Simulation summary

Task: estimate the hybrid DFT (HSE06) result for CuNiVO4 in Cmcm, #63.
Answer: calculated band gap 2.73 eV

Task: estimate the an optimally tuned hybrid with spin-orbit coupling result for chalcopyrite AgInSe2.
Answer: calculated band gap 1.15 eV
In the lab, it shows a band gap of 1.24 eV (chalcopyrite, 300 K).

Task: estimate the hybrid DFT (HSE06) result for Ti3MoTe3O2F16 in P1.
Answer: calculated band gap 2.78 eV

Task: estimate the DFT (r2SCAN) result for Pa2Sc6C7 in C2/m, #12.
Answer: calculated band gap 0.00 eV

Task: estimate the hybrid DFT (HSE06) result for garnet-type Sr3In2Ge3O12.
Answer: calculated band gap 4.52 eV

Task: estimate the r²SCAN+rVV10 result for PdH2TeO6 in P1, #1.
Answer: calculated band gap 1.96 eV

Task: estimate the hybrid DFT (HSE06) result for Th2CdZnAs2N2 in P2/m, #10.
Answer: calculated band gap 1.25 eV

Task: estimate the DFT (r2SCAN) result for BiCuOSe in P4/nmm, #129.
Answer: calculated band gap 0.55 eV
In experiments on it, the band gap is 0.8 eV (ZrSiCuAs type, indirect).

Task: estimate the HSEsol result for MgSO4 in I-4, #82.
Answer: calculated band gap 7.48 eV

Q: What does DFT (r2SCAN) give for CuBe2GaSe4 in I-42m, #121?
A: The calculated band gap is 2.00 eV.

Task: estimate the hybrid DFT (HSE06) result for MgSn(CO3)2 in R-3, #148.
Answer: calculated band gap 4.90 eV

Q: What does r²SCAN+rVV10 give for Ti6ZnSb in Pm-3?
A: The calculated band gap is 0.00 eV.

Task: estimate the hybrid DFT (HSE06) result for SrMg4Te5 in P2_13, #198.
Answer: calculated band gap 3.09 eV

Q: What does DD-r²SCANH with spin-orbit coupling give for Na3As in P63cm?
A: The calculated band gap is 1.04 eV.

Task: estimate the hybrid DFT (HSE06) result for Ta2O5 in P6/mmm, #191.
Answer: calculated band gap 3.98 eV
Measurements on Ta2O5 (phase not stated) find a band gap of 3.9 eV.

Task: estimate the hybrid DFT (HSE06) result for Si4SeS7 in Cccm, #66.
Answer: calculated band gap 3.22 eV